First-principles data

TmNiGa2 (space group Cmcm)
functional: r²SCAN
density of states at the Fermi level: 0.35 per eV per atom